Q: What does revPBE give for ordered Cd$_{0.5}$Zn$_{0.5}$S (P3m1, No. 156) ((10$\bar{1}$0) plane strained biaxially by -2.4%)?
A: The V/N is 23.4 A^3/atom.

Q: What does r²SCAN give for ordered Ge$_{0.4}$Si$_{0.6}$ (C2/m, No. 12) (in the Sn$_{2}$Si$_{3}$ lattice)?
A: The mean nearest-neighbour distance is 2.513 Å and the average Ge-site bond length (4 nearest neighbors) is 2.574 Å.

Task: estimate the PBEsol result for Y3TaO7 (Cmcm) (at 4 GPa) (remark: doubtful).
Answer: electron effective mass 0.93 m0

Q: What does r²SCAN give for ordered Mg$_{0.2}$Zn$_{0.8}$S (R3m, No. 160) (-3.6% axial strain in the [11$\bar{2}$0] direction)?
A: The strain-induced change in total energy is 7.817 meV per atom and the uniaxial stress σ (positive in tension) is -3.443 GPa.

Task: estimate the HSE06@PBE result for α-berlinite (aluminum phosphate).
Answer: calculated band gap E$_{g}$ 7.46 eV
In the lab, AlPO4 (phase not stated) shows an optical gap of 8.1 eV.

Task: estimate the PBE result for a sheet of SnO (+1.5% biaxial strain in its plane).
Answer: mean nearest-neighbour distance 2.272 Å, distance between the outermost atomic planes 2.321 Å, shortest O–neighbor distance in the first coordination shell 2.272 Å and distance from O to its farthest first-shell neighbor 2.272 Å

Q: What does LDA give for titanium oxyfluoride (P4/mmm, No. 123) (pressure: 1.5 GPa)?
A: The hole effective mass m$_{h}$* harmonically averaged over directions is 0.555 m0.

Task: estimate the PBEsol result for Br4 Pd1 Pt1 (Pc, No. 7).
Answer: V/N 26.9 A^3/atom

Q: What does PBE give for ordered CuCl$_{0.25}$I$_{0.75}$ (Cm, No. 8) (shear strain of +3.6% between the [001] and [010] directions)?
A: The hole effective mass m$_{h}$* harmonically averaged over directions is 0.571 m0.

Task: estimate the PBEsol result for Al1 Ga3 N6 Sc2 (P3m1, No. 156) (-2% axial strain in the [0001] direction).
Answer: mean transverse strain ε$_{trans}$ 0.360 %

Task: estimate the HSEsol result for a 2D sheet of ordered SnZr$_{0.5}$Ti$_{0.5}$S$_{4}$.
Answer: calculated smallest direct gap 1.523 eV

Task: estimate the PBEsol result for Si5C3Ge2 (R3m) (at 2.5 GPa).
Answer: calculated band gap E$_{g}$ 0.00 eV

Q: What does PBE give for Hf3 Mo1 Si4 (Pm, No. 6)?
A: The enthalpy of formation is -0.63 eV per atom.

Task: estimate the PET-MAD-S 1.6 (machine-learned potential) result for TaWGe2Si2 (C2/m) (+2% biaxial strain in the (010) plane).
Answer: V/N 15.1 A^3/atom

Q: What does PBEsol give for zinc-blende GaP (F-43m) (on the lattice of AlP)?
A: The mean high-frequency relative permittivity is 10.77, the direction-averaged n(0) is 3.282 and the Δn (n$_{e}$ − n$_{o}$) is 0.000.
In the lab, unstrained GaP (F-43m) shows an electronic permittivity of 9.084 (single crystal) and a refractive index of 3.2 (298 K).

Task: estimate the PBE+rVV10L result for Al1 As3 Ga1 In1 (Imm2, No. 44) ((100) plane strained biaxially by +1.5%) (remark: doubtful: the gap is so narrow that the bands may be crossed or inverted).
Answer: calculated smallest direct gap 0.036 eV